Computed values

According to G0W0 from r2SCAN, Ca₂P₂S₆ [P2₁/c] has a theoretical excess of the least direct gap over the band gap by G0W0, before the exciton of 0.04 eV. At the G0W0 from r2SCAN level, Na₂SrMgP₂O₈ [P2₁/c] shows a theoretical excess of the least direct gap over the band gap by G0W0, before the exciton of 0.00 eV. According to G0W0 from r2SCAN, ilmenite NaBiO3 [R-3] has a theoretical excess of the least direct gap over the band gap by G0W0, before the exciton of 0.15 eV. At the G0W0 from r2SCAN level, KScS2 [R-3m] shows a theoretical excess of the least direct gap over the band gap by G0W0, before the exciton of 0.87 eV. According to G0W0 from r2SCAN, Ba2ScVO6 [Fm-3m] has a theoretical excess of the least direct gap over the band gap by G0W0, before the exciton of 0.06 eV. At the G0W0 from r2SCAN level, cubic rubidium perchlorate shows a theoretical excess of the least direct gap over the band gap by G0W0, before the exciton of 0.00 eV. According to G0W0 from r2SCAN, KSi2O4(OH) [P212121] has a theoretical excess of the least direct gap over the band gap by G0W0, before the exciton of 0.01 eV. At the G0W0 from r2SCAN level, Ba3CaP2Cl2 [Cm] shows a theoretical excess of the least direct gap over the band gap by G0W0, before the exciton of 0.06 eV. According to G0W0 from r2SCAN, CaCO₃ (calcium carbonate) [P2₁2₁2₁] has a theoretical excess of the least direct gap over the band gap by G0W0, before the exciton of 0.00 eV. According to G0W0 from r2SCAN, SnZrCl₆ [P31c] has a theoretical excess of the least direct gap over the band gap by G0W0, before the exciton of 0.03 eV. At the G0W0 from r2SCAN level, CdRb₄Cl₆ [R-3c] shows a theoretical excess of the least direct gap over the band gap by G0W0, before the exciton of 0.12 eV. At the G0W0 from r2SCAN level, ordered RbAcSe₀.₅S₁.₅ [R3m] shows a theoretical excess of the least direct gap over the band gap by G0W0, before the exciton of 0.21 eV. According to G0W0 from r2SCAN, Ra2LuNbO6 [Fm-3m] has a theoretical excess of the least direct gap over the band gap by G0W0, before the exciton of 0.02 eV. According to G0W0 from r2SCAN, vacancy-ordered double perovskite Cs2SnCl6 [Fm-3m] has a theoretical excess of the least direct gap over the band gap by G0W0, before the exciton of 0.00 eV. At the G0W0 from r2SCAN level, PrBO3 [Pnma] (remark: 4f levels left out) shows a theoretical excess of the least direct gap over the band gap by G0W0, before the exciton of 0.00 eV. At the G0W0 from r2SCAN level, BPO₄ (boron orthophosphate) [P2/c] shows a theoretical excess of the least direct gap over the band gap by G0W0, before the exciton of 0.08 eV. At the G0W0 from r2SCAN level, InAgRb₂Br₆ [I4/m] shows a theoretical excess of the least direct gap over the band gap by G0W0, before the exciton of 0.00 eV. According to G0W0 from r2SCAN, K2LiAl3F12 [R-3m] has a theoretical excess of the least direct gap over the band gap by G0W0, before the exciton of 0.22 eV. At the G0W0 from r2SCAN level, Cs₂TiBr₆ (cesium hexabromotitanate) [Fm-3m] shows a theoretical excess of the least direct gap over the band gap by G0W0, before the exciton of 0.02 eV. At the G0W0 from r2SCAN level, LuB₃O₆ [Pca2₁] shows a theoretical excess of the least direct gap over the band gap by G0W0, before the exciton of 0.17 eV. At the G0W0 from r2SCAN level, Ba₃SiO₃ [I-42m] shows a theoretical excess of the least direct gap over the band gap by G0W0, before the exciton of 0.00 eV. According to G0W0 from r2SCAN, VCa₂O₄Cl [Pbcm] has a theoretical excess of the least direct gap over the band gap by G0W0, before the exciton of 0.00 eV. At the G0W0 from r2SCAN level, β-AlGaO₃ shows a theoretical excess of the least direct gap over the band gap by G0W0, before the exciton of 0.13 eV. According to G0W0 from r2SCAN, TaK₃S₄ [I-43m] has a theoretical excess of the least direct gap over the band gap by G0W0, before the exciton of 0.00 eV. According to G0W0 from r2SCAN, Li₂WO₄ (lithium tungsten oxide) [Fd-3m] has a theoretical excess of the least direct gap over the band gap by G0W0, before the exciton of 0.00 eV. At the G0W0 from r2SCAN level, jadeite-type AlNaGe₂O₆ [C2/c] shows a theoretical excess of the least direct gap over the band gap by G0W0, before the exciton of 0.27 eV. At the G0W0 from r2SCAN level, LuNaO₂ [R-3m] shows a theoretical excess of the least direct gap over the band gap by G0W0, before the exciton of 0.00 eV. According to G0W0 from r2SCAN, YBH₄Br₂ [Imm2] has a theoretical excess of the least direct gap over the band gap by G0W0, before the exciton of 0.21 eV. According to G0W0 from r2SCAN, Mg₃Br₄Cl₂ [C2/m] has a theoretical excess of the least direct gap over the band gap by G0W0, before the exciton of 0.00 eV. According to G0W0 from r2SCAN, SrNaP [P-62m] has a theoretical excess of the least direct gap over the band gap by G0W0, before the exciton of 0.00 eV. At the G0W0 from r2SCAN level, GaLiB₂O₅ [Pna2₁] shows a theoretical excess of the least direct gap over the band gap by G0W0, before the exciton of 0.02 eV. At the G0W0 from r2SCAN level, vacancy-ordered double perovskite Rb2SnCl6 [Fm-3m] shows a theoretical excess of the least direct gap over the band gap by G0W0, before the exciton of 0.00 eV.